Computed values

Calculations on cubic Cs3Sb (Fm-3m) with DFT (PBEsol) yield a direction-averaged hole mass mh (harmonic mean) of 0.740 m_e.
Calculations on B2 NiMn (Pm-3m) with SCAN yield a N(E) within ~0.4 eV of EF of 0.591 states/eV per atom and a maximum local spin moment of 3.640 μB.
With PBEsol+D3(BJ), we obtain for InGaN2 (P3m1) (-1.5% uniaxial strain along [11-20], other dimensions held) a strain-induced change in total energy of 2.855 meV atom⁻¹ and a uniaxial stress (tension positive) of -4.092 GPa.
Calculations on ScFeO3 (P4mm) with MACE-MPA-0 (machine-learned potential) (remark: not the ground state) yield a lowest optical-branch frequency at the BZ center (negative for an imaginary mode) of -112.7 cm^-1.
With WC, we obtain for a 2D form of TiVO4 (-0.75% uniaxial strain in its plane, at right angles to a shortest lattice vector) a N(E) within ~0.2 eV of EF of 0.575 states/eV per atom, a DOS spin polarization near EF of 99.99 % and a maximum local spin moment of 0.761 μB.
Calculations on Heusler FeCo2In (+2% uniaxial strain along [111]) with RPBE yield a magnetic moment of 1.29 Bohr magnetons per atom.
Calculations on marcasite-type FeSe2 with GW (G₀W₀@PBEsol) yield a calculated minimum vertical band gap of 0.785 eV.
Calculations on CdZnSnO4 (Pmma) (-1.6% biaxial strain in the (001) plane) with vdW-DF-cx yield a strain-induced change in total energy of 3.869 meV atom⁻¹ and an average in-plane stress (σxx + σyy)/2 (tensile > 0) of -3.078 GPa.
With DFT (PBE), we obtain for GaAlN2 (P3m1) (+1% biaxial strain in the (0001) plane) a strain perpendicular to the (0001) plane of -0.477 %.
With DFT (r2SCAN), we obtain for a sheet of CuAlPBr a calculated band gap Eg of 0.00 eV.
With DFT (PBE), we obtain for 15R-ZnS a unit-cell parameter a of 3.849 Å, a lattice constant c of 47.22 Å, a crystallographic density Dx of 4.007 g cm⁻³, an average distance from each atom to its closest neighbor of 2.357 Å, a shortest Zn–neighbor distance in the first coordination shell of 2.357 Å and a maximum distance from Zn to its first-shell neighbors of 2.363 Å. Measurements on ZnS (R3m) find a = 3.82, c = 46.8 Å (15R, hexagonal axes). Measurements on ZnS (hexagonal, P63mc) find a density of 4.089 g/cm³ (single crystal, 298 K).
Calculations on Sn3PbGe4Si4 (Cm) (-0.5% uniaxial strain along [010]) with DFT (r2SCAN) yield a strain-induced change in total energy of 0.252 meV atom⁻¹ and a uniaxial stress (tension positive) of -0.547 GPa.